Compound & Space group & System & Method & Remark & Defect formation energy [eV] \\
\hline
NiScAlO4 & Imma & neutral O vacancy, site 8h at 0 0.0 0.75, O-rich & r²SCAN+U & - & 6.28 \\
ilmenite-type ZnTiO3 & R-3 & neutral O vacancy, O-rich & r2SCAN & - & 5.42 \\
Ca3Ni4Ga4 & I-43m & neutral Ni vacancy, Ni-rich & r2SCAN & ends as Ga on Ni's site beside a vacancy of Ga & 1.52 \\
MoRu$_7$ intermetallic & P$\bar{6}$m2, no. 187 & neutral missing Ru atom, site 3j at 0.5 0.5 0, Ru-rich & r2SCAN & - & 2.81 \\
Zn$_2$Ge$_3$O$_8$ & C2/m, no. 12 & neutral missing Zn atom, Zn-rich & r2SCAN & - & 6.70 \\
Ca$_8$Al$_3$ intermetallic & P$\bar{1}$, no. 2 & neutral missing Al atom, site 1h at 0.5 0.5 0.5, Al-rich & r2SCAN & - & 1.39 \\
silver rhodium fluoride AgRhF$_6$ & P$\bar{1}$, no. 2 & neutral missing Ag atom, Ag-rich & r2SCAN & - & 2.71 \\
Al$_8$C$_3$N$_4$ & R$\bar{3}$m, no. 166 & neutral missing N atom, site 6c at 0 0 0.1, N-rich & r2SCAN & - & 4.40 \\
Mg$_5$In$_2$ intermetallic & Ibam, no. 72 & neutral missing In atom, In-rich & r2SCAN & - & 1.40 \\
Bi$_2$Se$_2$S & R$\bar{3}$m, no. 166 & neutral missing Se atom, Se-rich & r²SCAN+rVV10 & - & 1.93 \\
SrCrSi4O10 & P4/ncc & neutral O vacancy, site 8f at 0.54 0.46 0.25, O-rich & r²SCAN+U & - & 5.68 \\
indium(III) sulfide & I4$_1$/amd, no. 141 & neutral missing S atom, site 16h at 0 0.01 0.75, S-rich & r2SCAN & - & 2.07 \\
gallium aluminum arsenide GaAl$_2$As$_3$ & Cc, no. 9 & neutral missing As atom, site 4a at 0.37 0.42 0.12, As-rich & r2SCAN & - & 4.20 \\
Ba$_2$Ag$_2$CoO$_2$Se$_2$ & I4/mmm, no. 139 & neutral missing Ag atom, Ag-rich & r2SCAN & Another defect let the crystal relax to a form that is 6 meV per atom lower, so the crystal is unstable at 0 K & 0.62 \\
Co7NiSi16 & Fm-3m & neutral Si vacancy, site 32f at 0.12 0.12 0.12, Si-rich & r2SCAN & - & 2.39 \\
strontium indium chromium oxide Sr$_3$InCrO$_6$ & R$\bar{3}$c, no. 167 & neutral missing Sr atom, Sr-rich & r²SCAN+U & - & 7.25 \\